{"formula": "dissociation of adsorbed HI into H and I on the mixed Ni/Si-terminated (111) surface of NiSi at a precoverage of 6.0 I per nm²", "case": "supercell area of 1.16 nm²", "xc": "r²SCAN+rVV10//rev-vdW-DF2", "remark": "the same calculation in rev-vdW-DF2 missed its lab check on clean surfaces' barriers; the clean surface was searched harder than the layer; the clean surface's value is doubtful", "coverage-induced shift of the transition-state energy from its clean-surface value, both relative to the gas phase [eV]": 0.80}
{"formula": "H_i close to the Ge(001)–Al2O3 boundary", "case": "0.3 Å into the Ge from interface 2, the lower (001) face of Ge against Al2O3, bonded to 1 O at charge +1, bonded to 1 O at charge -1", "xc": "HSE06", "remark": "one site in one model; one charge is only metastable; its rebonding leaves an atom further out short of a bond; the H stays a proton, with its electrons on the stack's own atoms; its depth differs with its charge; this method missed its lab check", "0/-1 CTL with respect to the VBM of Ge [eV]": -1.46, "depth of the (0/-1) transition level below the Ge conduction band edge [eV]": 2.12, "0/-1 trap level above the valence band edge of amorphous Al2O3 [eV]": 0.80, "trap level (0/-1) below E_C of a-Al2O3 [eV]": 4.64}